Calculated properties

Calculations on a (100)-oriented surface of La₂Ir₂Ni (Immm, no. 71) (8.5-Å-thick slab) with DFT (r2SCAN) yield a ⟨dNN⟩ of 2.603 Å, a film thickness t from the outermost nuclear positions of 6.893 Å and a minimum atomic pair distance r_min of 2.375 Å.
Calculations on a (112̄0)-oriented surface of La₂Y₃ (R3̄m, no. 166) (3.6-Å-thick slab) with DFT (r2SCAN) (remark: doubtful: the cells may differ in a second way, such as a distortion that only some of them made, so their differences needn't come from the stated change) yield a ⟨dNN⟩ of 3.476 Å, a film thickness t from the outermost nuclear positions of 2.133 Å and a minimum atomic pair distance r_min of 3.365 Å.
Calculations on the (100) surface of Zn2Ga2Al3 (C2/m) (11.4 Å film) with DFT (r2SCAN) yield a ⟨dNN⟩ of 2.697 Å, a film thickness t from the outermost nuclear positions of 10.73 Å and a minimum atomic pair distance r_min of 2.686 Å.
Calculations on a 2D form of Zr₃TiSe₈ (R3̄m, no. 166) (1 ML) with HSE06+D3 yield a ⟨dNN⟩ of 2.618 Å, a height difference Δz between the highest and lowest atoms of 3.173 Å and a lattice constant a of 7.452 Å.
Calculations on a 2D form of Bi₄Sb₂S₂Te₇ (P1, no. 1) (2-layer) with rVV10 yield a ⟨dNN⟩ of 3.014 Å, a height difference Δz between the highest and lowest atoms of 17.80 Å and a mean interlayer distance of 10.21 Å.
With DFT (PBEsol), we obtain for a (100)-oriented slab of RbCaSb (t ≈ 11 Å, outermost Ca atoms replaced with Ba) a ⟨dNN⟩ of 3.278 Å, a height difference Δz between the highest and lowest atoms of 8.928 Å and a nearest-neighbour distance from a substitution site to the rest of the slab of 3.216 Å.
Calculations on a (100)-oriented surface of SrNi₂Ga₂ (P4/nmm, no. 129) (6.3-Å-thick slab) with DFT (r2SCAN) yield a ⟨dNN⟩ of 2.504 Å, a film thickness t from the outermost nuclear positions of 4.428 Å and a minimum atomic pair distance r_min of 2.286 Å.
Calculations on a (100)-oriented surface of SrIrCoB₂ (I4̄m2, no. 119) (5.6-Å-thick slab) with DFT (r2SCAN) yield a ⟨dNN⟩ of 2.222 Å, a film thickness t from the outermost nuclear positions of 4.184 Å and a minimum atomic pair distance r_min of 1.956 Å.
With DFT (r2SCAN), we obtain for a (010)-oriented surface of Cu₂GeS₂Se (Imm2, no. 44) (11.2-Å-thick slab) a ⟨dNN⟩ of 2.240 Å, a film thickness t from the outermost nuclear positions of 9.520 Å and a minimum atomic pair distance r_min of 2.199 Å.
With DFT (r2SCAN), we obtain for a (110)-oriented surface of NiCuZnAl (F4̄3m, no. 216) (6.1-Å-thick slab) a ⟨dNN⟩ of 2.462 Å, a film thickness t from the outermost nuclear positions of 4.260 Å and a minimum atomic pair distance r_min of 2.401 Å.
Calculations on a (110)-oriented surface of FePt₄Pd₄ (I4/mmm, no. 139) (5.8-Å-thick slab) with DFT (r2SCAN) yield a ⟨dNN⟩ of 2.671 Å, a film thickness t from the outermost nuclear positions of 3.804 Å and a minimum atomic pair distance r_min of 2.663 Å.
With DFT (r2SCAN), we obtain for a (010)-oriented surface of Ti₂NbMo₃ (Amm2, no. 38) (4.4-Å-thick slab) a ⟨dNN⟩ of 2.543 Å, a film thickness t from the outermost nuclear positions of 2.683 Å and a minimum atomic pair distance r_min of 2.532 Å.